First-principles data

When a Ti₄SnBiN₂(112̄0) slab in No. 187 (slab thickness = 8.0 Å) is calculated with AM05 (remark: doubtful: it includes the strain energy of another functional's geometry), the specific surface energy is 1.6 J/m².